Computed values

Q: What does LDA+U give for the (11-20) surface of ilmenite NiTiO3 (space group R-3) (5.0 Å film) (remark: not the ground state)?
A: The largest spin moment on one atom is 1.740 μB.

Q: What does r2SCAN+rVV10 give for a neutral H-site vacancy (VH) in a sheet of YHBrI (calculated in a cell of 36 atoms) (remark: doubtful: differences from other cells or methods may come from unequal k-meshes, smearings or other settings)?
A: The largest spin moment on one atom is 0.082 μB.

Task: estimate the LDA result for monoclinic MnSb4Se7 (space group C2/m) (remark: not the ground state; doubtful: the moment doesn't fit the electron count, so bands are partly filled on this k-mesh).
Answer: largest spin moment on one atom 4.052 μB

Task: estimate the r2SCAN+D3(BJ) result for neutral Cu at an interstitial site (Cu_{i}) in stillwellite-type LaBSiO5 (space group P31) (calculated in a cell of 24 atoms) (remark: doubtful: the result may have an error that comes from the set-up or the analysis).
Answer: largest spin moment on one atom 0.090 μB

Task: estimate the BEEF-vdW result for orthorhombic V3O7 (space group Pmmn).
Answer: largest spin moment on one atom 0.507 μB

Task: estimate the HSE06 result for trigonal SrFeO6I (space group P312) (remark: not the ground state).
Answer: largest spin moment on one atom 4.173 μB

Q: What does HSE06 give for rhombohedral Ca7ZnRu2O12 (space group R32)?
A: The largest spin moment on one atom is 1.547 μB.

Q: What does PBEsol give for the (001) facet of orthorhombic perovskite YbVO3 (film thickness 5.2 Å) (remark: doubtful: the result may have an error that comes from the set-up or the analysis)?
A: The largest spin moment on one atom is 0.825 μB.

Q: What does r2SCAN give for a Lu-for-Ba substitution (LuBa) in triclinic Ba2LaRuO6 (space group P-1) (25% Lu substitution) (remark: not the ground state; doubtful: differences from other cells or methods may come from unequal k-meshes, smearings or other settings)?
A: The largest spin moment on one atom is 1.715 μB.

Task: estimate the r2SCAN result for a Nb-for-Bi substitution (NbBi) in cubic Bi4Si3O12 (space group I-43d) (1 out of 8) (remark: doubtful).
Answer: largest spin moment on one atom 1.083 μB

Task: estimate the r2SCAN result for rhombohedral NaErO2 (space group R-3m).
Answer: largest spin moment on one atom 2.953 μB

Q: What does r2SCAN+rVV10 give for a neutral Sr vacancy (4-fold site) in Sr3Ta2O8 (space group R-3m) (52-atom cell) (remark: doubtful: the cell's symmetry or starting geometry may have kept it from a lower structure)?
A: The largest spin moment on one atom is 0.416 μB.

Task: estimate the r2SCAN result for the (001) surface of cotunnite-type MnF2 (space group Pnma) (3.4 Å film) (remark: not the ground state).
Answer: largest spin moment on one atom 4.411 μB

Q: What does r2SCAN give for a neutral Al-site vacancy (VAl) in orthorhombic GdAlO3 (space group Imma) (calculated in a cell of 40 atoms)?
A: The largest spin moment on one atom is 6.921 μB.

Task: estimate the SCAN+rVV10 result for tetragonal MgMn5O8 (space group I-4m2) (remark: not the ground state).
Answer: largest spin moment on one atom 4.427 μB

Q: What does r2SCAN give for hexagonal TiNb3S6 (space group P6322)?
A: The largest spin moment on one atom is 0.846 μB.

Task: estimate the HSEsol result for V substituting for Sn in HfSnSe4 (space group P-3m1) (1 in 6).
Answer: largest spin moment on one atom 1.512 μB

Q: What does HSE06 give for monoclinic MgMnF4 (space group C2/c)?
A: The largest spin moment on one atom is 4.473 μB.

Task: estimate the HSEsol result for the (0001) facet of hexagonal NpCl3 (space group P63/m) (film thickness 10.5 Å).
Answer: largest spin moment on one atom 3.953 μB

Q: What does PBEsol give for the (001) facet of clinopyroxene CaFeGe2O6 (film thickness 5.2 Å)?
A: The largest spin moment on one atom is 3.324 μB.

Q: What does LDA give for cubic HfCrFeAl (space group F-43m)?
A: The largest spin moment on one atom is 2.565 μB.

Q: What does r2SCAN give for a Ru-for-Mo substitution (RuMo) (site 2 of 2) in beta′-MoO3 (1 out of 8) (remark: doubtful)?
A: The largest spin moment on one atom is 0.857 μB.

Task: estimate the HSE06 result for tetragonal KNaEuNbO5 (space group P4/nmm).
Answer: largest spin moment on one atom 6.003 μB

Task: estimate the r2SCAN+rVV10 result for a neutral Sb vacancy (11-fold site) in Cs2Sb (space group Pnma) (48-atom cell) (remark: doubtful: the result may have an error that comes from the set-up or the analysis).
Answer: largest spin moment on one atom 0.060 μB